Simulation summary

| compound | space group | case | functional | E_surf [J/m^2] |
|---|---|---|---|---|
| W3Mo | Cmmm | (010) slab, film thickness 6.7 Å | PBE | 3.20 |